HSE06 ΔSCF on r²SCAN+rVV10 geometries run on clean m-HfO₂(-111), surface Hf atom (bonded to 6 O, and to F of the adsorbate; 1.2 Å below the adsorbate-free surface's top heavy atom) beside reacted hexafluoroacetylacetone (enol) (split into C5HF6O2 (on Hf) and H (on O)), coverage 0.76 per nm² (remark: its lab check passed, but had no case like this; its calibration, in a metal, may not carry over; other products may be lower; less sure for a transition metal in a compound) finished: core-level Hf 4f7/2 binding energy (from the vacuum level of the adsorbate-free surface, calibrated to one measured line) = 21.85 eV